Calculated properties

r²SCAN+rVV10 predicts that tetragonal ZnF2 has a D_calc of 5.02 g/cm3, a decomposition energy (negative if stable) of -2557 meV/atom and a cohesive energy (E_coh) of 3.77 eV per atom. When ZnF2 (P42/mnm) is measured, the density is 4.9 g/cm³ (tetragonal) and the cohesive energy is 244.8 kcal/mol (298 K, atomization enthalpy).
r²SCAN+rVV10 gives CuAl5TeS7 [P-3m1] a magnetic moment of 0.00 μB per atom.
DFT-LDA predicts that Ta7Si5As6S [P-4m2] has an E_f of -0.62 eV per atom.
r²SCAN+U+rVV10 predicts that Cu16Al16Si4O41 [P1] (remark: the magnetic order is undecided) has a largest site-resolved magnetic moment of 0.74 μB, a net magnetization of 0.03 T, a Fermi-level spin polarization magnitude of 100 % and a min(E_non-FM) − EFM of 0.0 meV per magnetic atom.